Computed values

PBEsol run on Cu1 Rh5 [C2/m, #12] finished: volume = 13.2 Å³ per atom
HSE06 run on Cd1 Cl8 Hg1 K2 Pd1 [Cm, #8] finished: volume = 27.9 Å³ per atom
LDA run on α-dimagnesium tricarbide finished: volume = 12.4 Å³ per atom
PET-OMAD-S (machine-learned potential) run on Ba2NiBiO6 [I4/mmm] finished: volume = 13.5 Å³ per atom
MACE-MPA-0 (machine-learned potential) run on Bi1 I6 In1 Rb2 [R3, #146] finished: volume = 50.8 Å³ per atom
PBEsol run on Ag1 Cr1 Pd2 [P4/mmm, #123] finished: volume = 14.8 Å³ per atom
vdW-DF2 run on H1 Se2 Y1 [P21/m, #11] finished: volume = 26.5 Å³ per atom
r2SCAN run on Al4 As4 Ga1 In1 P2 [C2/m, #12] finished: volume = 18.4 Å³ per atom
SCAN+rVV10 run on Al3 As3 In3 P2 Sb1 [Pmm2, #25] finished: volume = 25.3 Å³ per atom
r2SCAN+rVV10 run on B1 Ga1 N2 [Amm2, #38] finished: volume = 11.0 Å³ per atom
MACE-MPA-0 (machine-learned potential) run on Pd1 Pt3 Se3 Te5 [R3, #146] finished: volume = 23.1 Å³ per atom
r2SCAN run on Hg3Mg2S4Se [Imm2] finished: volume = 20.5 Å³ per atom